Simulation summary

According to PET-OMAD-S (machine-learned potential), Ti4ZnInO2 (space group P-6m2) (+1.2% biaxial strain in the (10-10) plane) has a volume of 13.5 Å³ per atom.